DFT results

WC predicts that La2O3 (space group R-3) (remark: doubtful: it includes the strain energy of another functional's geometry) has a total energy with respect to the P-3m1 structure of 100.1 meV atom⁻¹.